Calculated properties

compound & symmetry & system & method & result \\
\hline
Ru & P63/mmc & W on Ru's site at the prismatic ⟨a⟩ edge dislocation, Burgers vector 1/3⟨11-20⟩, line along [0001], glide plane (1-100), one defect per 8.5 Å of line & DFT (PBEsol) & nearest-neighbor distance of W in the bulk 2.64 angstrom; net charge on the tungsten atom from Löwdin population analysis, in the bulk 0.20 e \\
Al3Sc (scandium trialuminide) & Pm-3m & W on Al's site at the superlattice intrinsic stacking fault on (111), with a shift of 1/3[-1-12] & r2SCAN meta-GGA & shortest interatomic distance from W at the site adjacent to the fault plane (closest site) 2.75 angstrom; QTAIM charge of W at a site remote from the fault -2.06 e; nearest-neighbor distance of W far from the fault 2.792 angstrom; relaxation volume far from the fault 2.0 Å³ \\
RuAl (ruthenium aluminide) & Pm-3m & W on Ru's site at the antiphase boundary on (110), with a shift of 1/2[1-11], after sliding sideways from the ideal structure & r2SCAN meta-GGA & shortest interatomic distance from W at the site adjacent to the fault plane (closest site) 2.599 angstrom; nearest-neighbor distance of W far from the fault 2.741 angstrom; relaxation volume far from the fault 4.4 Å³ \\
Mo (molybdenum) & Im-3m & W on Mo's site at the 1/2⟨111⟩ screw dislocation, Burgers vector 1/2⟨111⟩, line along ⟨111⟩, one defect per 8.1 Å of line & DFT (PBEsol) & shortest bond length of W at the dislocation core 2.67 angstrom; Löwdin Q(W), core site 0.13 e; separation between the most favourable binding site and the centre of the dislocation core 10.4 angstrom; excess Voronoi volume of its most stable site in the clean dislocation core -0.2 % \\
Al & Fm-3m & W on Al's site at the 1/2⟨110⟩ edge dislocation, Burgers vector 1/2⟨110⟩, line along ⟨112⟩, glide plane (111), one defect per 9.8 Å of line & DFT (PBEsol) & shortest bond length of W at the dislocation core 2.69 angstrom; Löwdin Q(W), core site 0.04 e; separation between the most favourable binding site and the centre of the dislocation core 4.7 angstrom; excess Voronoi volume of its most stable site in the clean dislocation core -2.4 % \\